Crystal  Space group  System  Theory  Result
MoMnC  Pmn21  (011) slab  r2SCAN  surface energy 2.36 J/m2
V7CrGa4N4  Pm  -  PBEsol+DMFT at 600 K  smaller of the magnetic-ion shares of the valence and conduction band edge states in DMFT, taken as 0 when no gap exists or a wide band sets it 0.00 %